Calculated properties

| Compound | Symmetry | Theory | Result |
|---|---|---|---|
| melilite-type SrGdAl3O7 | Cmm2 | r2SCAN meta-GGA | Gd 5d PDOS per atom integrated over occupied states 1.1; Gd 5d-band center vs. VBM (occupied states) -2.15 eV; Gd 4f PDOS per atom integrated over occupied states 7.1; Gd 4f-band center vs. VBM (occupied states) -2.27 eV; Al 3p PDOS per atom integrated over occupied states 0.7; Al 3p-band center vs. VBM (occupied states) -2.86 eV |
| Au1 Ga4 Pt3 Y2 | P-4m2 | r2SCAN meta-GGA | Y 4d PDOS per atom integrated over occupied states 1.9; occupied Y 4d band center relative to the Fermi level -2.59 eV; Pt 5d PDOS per atom integrated over occupied states 9.0; occupied Pt 5d band center relative to the Fermi level -3.67 eV; Au 5d PDOS per atom integrated over occupied states 9.5; occupied Au 5d band center relative to the Fermi level -5.32 eV |
| NiPd2Sn6 | P21/c | r2SCAN meta-GGA | Ni 3d PDOS per atom integrated over occupied states 9.0; occupied Ni 3d band center relative to the Fermi level -2.13 eV; Pd 4d PDOS per atom integrated over occupied states 9.3; occupied Pd 4d band center relative to the Fermi level -3.55 eV; Sn 5s PDOS per atom integrated over occupied states 1.5; occupied Sn 5s band center relative to the Fermi level -7.13 eV |
| Ag5 Ba6 Ge1 | Immm | r2SCAN meta-GGA | Ge 4p PDOS per atom integrated over occupied states 4.1; occupied Ge 4p band center relative to the Fermi level -1.09 eV |
| Sc2NiPdC | P4/mmm | r2SCAN meta-GGA | Sc 3d PDOS per atom integrated over occupied states 1.8; occupied Sc 3d band center relative to the Fermi level -2.48 eV; Ni 3d PDOS per atom integrated over occupied states 8.6; occupied Ni 3d band center relative to the Fermi level -2.52 eV; Pd 4d PDOS per atom integrated over occupied states 9.4; occupied Pd 4d band center relative to the Fermi level -3.17 eV |
| ScPd3Ga2 | P63/mmc | r2SCAN meta-GGA | Sc 3d PDOS per atom integrated over occupied states 1.6; occupied Sc 3d band center relative to the Fermi level -2.55 eV; Pd 4d PDOS per atom integrated over occupied states 9.3; occupied Pd 4d band center relative to the Fermi level -3.71 eV; Ga 4s PDOS per atom integrated over occupied states 1.2; occupied Ga 4s band center relative to the Fermi level -6.98 eV |
| Cl2 F4 Na1 Sb1 | P42/m | r2SCAN meta-GGA | Sb 5s PDOS per atom integrated over occupied states 0.8; Sb 5s-band center vs. VBM (occupied states) -8.28 eV; Sb 5p PDOS per atom integrated over occupied states 1.0; Sb 5p-band center vs. VBM (occupied states) -4.34 eV; Cl 3p PDOS per atom integrated over occupied states 5.4; Cl 3p-band center vs. VBM (occupied states) -0.76 eV |
| Al2 La3 Si2 | Immm | r2SCAN meta-GGA | La 5d PDOS per atom integrated over occupied states 2.2; occupied La 5d band center relative to the Fermi level -1.64 eV; La 4f PDOS per atom integrated over occupied states 0.1; occupied La 4f band center relative to the Fermi level -1.53 eV; Al 3p PDOS per atom integrated over occupied states 2.1; occupied Al 3p band center relative to the Fermi level -2.70 eV |
| Ir2 La5 Rh1 | Cmcm | r2SCAN meta-GGA | La 5d PDOS per atom integrated over occupied states 2.0; occupied La 5d band center relative to the Fermi level -2.20 eV; La 4f PDOS per atom integrated over occupied states 0.2; occupied La 4f band center relative to the Fermi level -2.32 eV; Rh 4d PDOS per atom integrated over occupied states 8.4; occupied Rh 4d band center relative to the Fermi level -2.64 eV |
| K2PbSnSb2 | P3m1 | r2SCAN+rVV10 | K 3p PDOS per atom integrated over occupied states 6.0; K 3p-band center vs. VBM (occupied states) -15.48 eV; Pb 6s PDOS per atom integrated over occupied states 1.9; Pb 6s-band center vs. VBM (occupied states) -8.73 eV; Pb 6p PDOS per atom integrated over occupied states 2.3; Pb 6p-band center vs. VBM (occupied states) -2.94 eV |
| Rb3Dy3NpS8 | R-3m | r2SCAN+rVV10 | Rb 4p PDOS per atom integrated over occupied states 6.0; Rb 4p-band center vs. VBM (occupied states) -10.42 eV; Dy 5d PDOS per atom integrated over occupied states 1.8; Np 6d PDOS per atom integrated over occupied states 2.3; Np 5f PDOS per atom integrated over occupied states 3.9; Np 5f-band center vs. VBM (occupied states) -0.51 eV |
| I6 Pb2 Sr1 | C2/m | r2SCAN+rVV10 | Pb 6s PDOS per atom integrated over occupied states 2.0; Pb 6s-band center vs. VBM (occupied states) -6.76 eV; Pb 6p PDOS per atom integrated over occupied states 1.6; I 5p PDOS per atom integrated over occupied states 5.4; I 5p-band center vs. VBM (occupied states) -1.38 eV |
| Hf3Ir2Si3 | Cmcm | r2SCAN meta-GGA | Hf 5d PDOS per atom integrated over occupied states 3.1; occupied Hf 5d band center relative to the Fermi level -2.67 eV; Ir 5d PDOS per atom integrated over occupied states 8.0; occupied Ir 5d band center relative to the Fermi level -3.76 eV; Si 3p PDOS per atom integrated over occupied states 2.9; occupied Si 3p band center relative to the Fermi level -4.27 eV |
| Ga6 Gd1 | P4/nbm | r2SCAN meta-GGA | Gd 5d PDOS per atom integrated over occupied states 2.2; occupied Gd 5d band center relative to the Fermi level -2.60 eV; Gd 4f PDOS per atom integrated over occupied states 7.0; occupied Gd 4f band center relative to the Fermi level -5.75 eV; Ga 4s PDOS per atom integrated over occupied states 1.0; occupied Ga 4s band center relative to the Fermi level -6.56 eV |
| Cr1 Pt6 Rh5 | Immm | r2SCAN meta-GGA | Cr 3d PDOS per atom integrated over occupied states 4.9; occupied Cr 3d band center relative to the Fermi level -2.31 eV; Rh 4d PDOS per atom integrated over occupied states 8.2; occupied Rh 4d band center relative to the Fermi level -2.78 eV; Pt 5d PDOS per atom integrated over occupied states 8.9; occupied Pt 5d band center relative to the Fermi level -3.87 eV |
| Br9 Cs3 K1 Pu2 | P-1 | r2SCAN+U | Cs 5p PDOS per atom integrated over occupied states 6.0; occupied Cs 5p band center relative to the Fermi level -10.24 eV; K 3p PDOS per atom integrated over occupied states 6.0; occupied K 3p band center relative to the Fermi level -14.86 eV; Pu 6d PDOS per atom integrated over occupied states 1.7; Pu 5f PDOS per atom integrated over occupied states 5.6 |
| Au1 Cs1 O2 Rb2 | Pnma | r2SCAN+rVV10 | O 2p PDOS per atom integrated over occupied states 5.3; O 2p-band center vs. VBM (occupied states) -1.76 eV |
| Sc2Pt6B | R-3m | r2SCAN meta-GGA | Sc 3d PDOS per atom integrated over occupied states 1.7; occupied Sc 3d band center relative to the Fermi level -3.83 eV; Pt 5d PDOS per atom integrated over occupied states 9.0; occupied Pt 5d band center relative to the Fermi level -4.17 eV; B 2p PDOS per atom integrated over occupied states 2.6; occupied B 2p band center relative to the Fermi level -6.16 eV |
| CuC3NH4I | P-1 | r2SCAN+rVV10 | N 2p PDOS per atom integrated over occupied states 3.2; N 2p-band center vs. VBM (occupied states) -5.97 eV; H 1s PDOS per atom integrated over occupied states 0.6; H 1s-band center vs. VBM (occupied states) -6.34 eV; Cu 3d PDOS per atom integrated over occupied states 9.8; Cu 3d-band center vs. VBM (occupied states) -1.30 eV |
| Mg1 Ni1 Sn3 | Cmmm | r2SCAN meta-GGA | Ni 3d PDOS per atom integrated over occupied states 9.0; occupied Ni 3d band center relative to the Fermi level -2.21 eV; Sn 5s PDOS per atom integrated over occupied states 1.5; occupied Sn 5s band center relative to the Fermi level -7.71 eV; Sn 5p PDOS per atom integrated over occupied states 2.9; occupied Sn 5p band center relative to the Fermi level -3.38 eV |
| Ga1 O8 Rb1 Se2 | C2/m | r2SCAN meta-GGA | Rb 4p PDOS per atom integrated over occupied states 6.0; Rb 4p-band center vs. VBM (occupied states) -7.68 eV; Ga 4s PDOS per atom integrated over occupied states 0.5; Ga 4s-band center vs. VBM (occupied states) -7.24 eV; Ga 4p PDOS per atom integrated over occupied states 0.8; Ga 4p-band center vs. VBM (occupied states) -5.30 eV |
| Sr2GaUO6 | P21/c | r2SCAN+U | Ga 4s PDOS per atom integrated over occupied states 0.6; Ga 4s-band center vs. VBM (occupied states) -6.80 eV; Ga 4p PDOS per atom integrated over occupied states 0.8; Ga 4p-band center vs. VBM (occupied states) -4.44 eV; U 6d PDOS per atom integrated over occupied states 1.7; U 6d-band center vs. VBM (occupied states) -3.92 eV |
| Sr2MgIr3As4 | P-4m2 | r2SCAN meta-GGA | Ir 5d PDOS per atom integrated over occupied states 8.2; occupied Ir 5d band center relative to the Fermi level -2.73 eV; As 4s PDOS per atom integrated over occupied states 1.7; occupied As 4s band center relative to the Fermi level -11.77 eV; As 4p PDOS per atom integrated over occupied states 3.9; occupied As 4p band center relative to the Fermi level -4.02 eV |
| Cu2 La1 Sb2 Sr1 | P-3m1 | r2SCAN+rVV10 | La 5d PDOS per atom integrated over occupied states 2.3; occupied La 5d band center relative to the Fermi level -2.44 eV; La 4f PDOS per atom integrated over occupied states 0.2; occupied La 4f band center relative to the Fermi level -2.12 eV; Cu 3d PDOS per atom integrated over occupied states 9.8; occupied Cu 3d band center relative to the Fermi level -3.40 eV |